Calculated properties

orthorhombic GaZn3Ba4 (space group Pmm2) by r2SCAN => n(Ba 5p) per atom summed over filled states 6.0, mean energy of the filled barium 5p states measured from the Fermi level -14.34 eV, n(Zn 3d) per atom summed over filled states 10, mean energy of the filled zinc 3d states measured from the Fermi level -7.24 eV, n(Ga 4s) per atom summed over filled states 1.7, mean energy of the filled gallium 4s states measured from the Fermi level -5.90 eV
tetragonal GaCuPt2Sr (space group I-4m2) by r2SCAN => n(Pt 5d) per atom summed over filled states 9.2, mean energy of the filled platinum 5d states measured from the Fermi level -3.31 eV, n(Cu 3d) per atom summed over filled states 9.8, mean energy of the filled copper 3d states measured from the Fermi level -2.47 eV, n(Ga 4s) per atom summed over filled states 1.4, mean energy of the filled gallium 4s states measured from the Fermi level -6.59 eV
triclinic TiAgO3 (space group P-1) by r2SCAN => n(Ag 4d) per atom summed over filled states 9.4, occupied Ag 4d band centre relative to the VBM -3.10 eV, n(Ti 3d) per atom summed over filled states 2.0, occupied Ti 3d band centre relative to the VBM -3.82 eV, n(O 2p) per atom summed over filled states 4.9, occupied O 2p band centre relative to the VBM -3.18 eV
orthorhombic Cs3ICl6 (space group Pbam) by r2SCAN+rVV10 => n(Cs 5p) per atom summed over filled states 6.0, occupied Cs 5p band centre relative to the VBM -6.46 eV, n(I 5p) per atom summed over filled states 4.0, n(Cl 3p) per atom summed over filled states 5.6, occupied Cl 3p band centre relative to the VBM -1.50 eV
tetragonal AlRu5Nb4 (space group P4/mmm) by r2SCAN => n(Nb 4d) per atom summed over filled states 4.0, mean energy of the filled niobium 4d states measured from the Fermi level -3.39 eV, n(Ru 4d) per atom summed over filled states 7.3, mean energy of the filled ruthenium 4d states measured from the Fermi level -3.27 eV, n(Al 3p) per atom summed over filled states 2.1, mean energy of the filled aluminum 3p states measured from the Fermi level -4.11 eV
Li5ReO5 (space group C2/m) by r2SCAN => n(Re 5d) per atom summed over filled states 4.4, occupied Re 5d band centre relative to the VBM -5.06 eV, n(O 2p) per atom summed over filled states 5.2, occupied O 2p band centre relative to the VBM -4.63 eV
Ti3GaC (space group Pmmm) by r2SCAN => n(Ti 3d) per atom summed over filled states 2.8, mean energy of the filled titanium 3d states measured from the Fermi level -2.07 eV, n(Ga 4s) per atom summed over filled states 1.2, mean energy of the filled gallium 4s states measured from the Fermi level -6.71 eV, n(Ga 4p) per atom summed over filled states 2.6, mean energy of the filled gallium 4p states measured from the Fermi level -2.55 eV
orthorhombic Cu4BaSi2 (space group Cmmm) by r2SCAN => n(Ba 5p) per atom summed over filled states 6.0, mean energy of the filled barium 5p states measured from the Fermi level -13.44 eV, n(Cu 3d) per atom summed over filled states 9.7, mean energy of the filled copper 3d states measured from the Fermi level -3.35 eV, n(Si 3p) per atom summed over filled states 3.6, mean energy of the filled silicon 3p states measured from the Fermi level -2.83 eV
C9H8N2O7 (space group Fdd2) by r2SCAN+rVV10 => n(C 2p) per atom summed over filled states 2.3, occupied C 2p band centre relative to the VBM -4.91 eV, n(H 1s) per atom summed over filled states 0.7, occupied H 1s band centre relative to the VBM -4.62 eV, n(O 2p) per atom summed over filled states 4.4, occupied O 2p band centre relative to the VBM -3.63 eV
orthorhombic Ga2ZnY6 (space group Immm) by r2SCAN => n(Y 4d) per atom summed over filled states 2.0, mean energy of the filled yttrium 4d states measured from the Fermi level -1.14 eV, n(Zn 3d) per atom summed over filled states 9.9, mean energy of the filled zinc 3d states measured from the Fermi level -6.77 eV, n(Ga 4s) per atom summed over filled states 1.1, mean energy of the filled gallium 4s states measured from the Fermi level -6.19 eV
hexagonal GaIrLa (space group P6_3/mmc) by r2SCAN => n(Ga 4s) per atom summed over filled states 1.2, mean energy of the filled gallium 4s states measured from the Fermi level -6.78 eV, n(Ga 4p) per atom summed over filled states 2.0, mean energy of the filled gallium 4p states measured from the Fermi level -2.76 eV
Rh3Si7 (space group Im-3m) by r2SCAN => n(Rh 4d) per atom summed over filled states 8.3, mean energy of the filled rhodium 4d states measured from the Fermi level -4.75 eV, n(Si 3p) per atom summed over filled states 2.6, mean energy of the filled silicon 3p states measured from the Fermi level -4.81 eV
tetragonal Zn4AgLa2Si3 (space group P-4m2) by r2SCAN => n(La 5d) per atom summed over filled states 2.5, mean energy of the filled lanthanum 5d states measured from the Fermi level -2.80 eV, n(La 4f) per atom summed over filled states 0.2, mean energy of the filled lanthanum 4f states measured from the Fermi level -2.03 eV, n(Ag 4d) per atom summed over filled states 9.8, mean energy of the filled silver 4d states measured from the Fermi level -5.35 eV
CuPu3S6 (space group Cmc21) by r2SCAN => n(Cu 3d) per atom summed over filled states 9.6, mean energy of the filled copper 3d states measured from the Fermi level -2.14 eV, n(Pu 6d) per atom summed over filled states 2.2, n(Pu 5f) per atom summed over filled states 5.1, mean energy of the filled plutonium 5f states measured from the Fermi level -1.56 eV, n(S 3p) per atom summed over filled states 4.5
tetragonal Zn2GeSe4 (space group I-42m) by r2SCAN => n(Zn 3d) per atom summed over filled states 10, occupied Zn 3d band centre relative to the VBM -6.34 eV, n(Ge 4s) per atom summed over filled states 1.3, occupied Ge 4s band centre relative to the VBM -9.54 eV, n(Ge 4p) per atom summed over filled states 2.3, n(Se 4p) per atom summed over filled states 4.8
rhombohedral UTh3Sr4N8 (space group R-3m) by r2SCAN => n(U 5f) per atom summed over filled states 2.6, mean energy of the filled uranium 5f states measured from the Fermi level -2.09 eV, n(N 2p) per atom summed over filled states 4.2, mean energy of the filled nitrogen 2p states measured from the Fermi level -3.17 eV